{"compound": "ScLuO3", "space_group": "P3m1", "system": "at 10 GPa", "method": "GW (G0W0 from PBE)", "remark": "doubtful: the result may have an error that comes from the set-up or the analysis", "calculated E_g (direct) [eV]": 4.433}
{"compound": "TiCoNiSi6", "space_group": "P3m1", "system": "+2% uniaxial strain along [1-100]", "method": "PBEsol", "remark": "doubtful: the average over energy may be far from the value at the Fermi level itself, and can even change the other way", "N(E) within ~0.2 eV of E_F [states/eV per atom]": 0.260}
{"compound": "HgZnTe2", "space_group": "R3m", "system": "+3% biaxial strain in the (0001) plane", "method": "PET-OMAD-S (machine-learned potential)", "volume [Å3/atom]": 32.4}
{"compound": "Pb2SnTiO6", "space_group": "P4mm", "method": "PBEsol", "remark": "without LO-TO splitting", "highest optical phonon frequency at Γ [cm⁻¹]": 749}
{"compound": "Re3SnC", "space_group": "Pm-3m", "method": "PET-OMat-S (machine-learned potential)", "lowest optical phonon frequency at Γ (imaginary shown as negative) [cm⁻¹]": -114.2}
{"compound": "1T-HfSe2", "space_group": "P-3m1", "method": "PET-MAD-S 1.6+D3(BJ) (machine-learned potential)", "B_0 [GPa]": 41}
{"compound": "Mo6C5", "space_group": "C2/m", "method": "PET-OMat-S (machine-learned potential)", "arithmetic mean of the Voigt and Reuss shear moduli [GPa]": 134.4, "polycrystalline Young's modulus (Hill) [GPa]": 352.9, "Voigt-Reuss-Hill Poisson ratio ν_VRH": 0.313, "v_L (polycrystal) [km/s]": 7.492, "transverse sound velocity v_t of the polycrystalline aggregate [km/s]": 3.910, "Debye temperature (elastic) [K]": 587.1}
{"compound": "ruthenium diselenide (RuSe2)", "space_group": "Pnnm", "system": "uniaxial [010] strain of -1.6%", "method": "GW (G0W0 from PBE)", "calculated energy gap [eV]": 0.71, "expt.": "unstrained RuSe2 (Pa-3): optical gap = 1.0 eV (298 K)"}
{"compound": "aluminum fluoride (AlF3)", "space_group": "Pm-3m", "system": "-3% equibiaxial strain in (001)", "method": "vdW-DF-cx", "remark": "doubtful", "directionally averaged hole effective mass (harmonic mean) [m_0]": 2.610}
{"compound": "thortveitite-type indium germanate", "space_group": "C2/m", "method": "PBEsol", "calculated E_g (direct) [eV]": 1.986, "expt.": "band gap = 4.43 eV"}
{"compound": "Sr2HfZrO6", "space_group": "P4/mbm", "system": "(001) biaxial strain, ε_∥ = +2.4%, ε_⊥ = 0", "method": "PBE", "CBM effective mass [m_0]": 0.65}
{"compound": "B6N5P", "space_group": "Cm", "system": "+2% equibiaxial strain in (010)", "method": "r2SCAN", "lattice parameter a [Å]": 10.19, "unit-cell edge length b [Å]": 2.644, "lattice parameter c [Å]": 6.549, "density ρ [g/cc]": 3.251, "average nearest-neighbor distance [Å]": 1.617, "shortest center-to-vertex distance in the P coordination polyhedron [Å]": 1.803}